Simulation summary

crystal; symmetry; theory; net magnetization [μB/atom]
Tl2ZnGeTe4; I-42m; r2SCAN+rVV10; 0.00
BaSrHf2O6; Cmcm; r²SCAN; 0.00
K6OSeI2; Fm-3m; r²SCAN; 0.00
Cs2MnMoF6; P2/c; r2SCAN+U; 0.00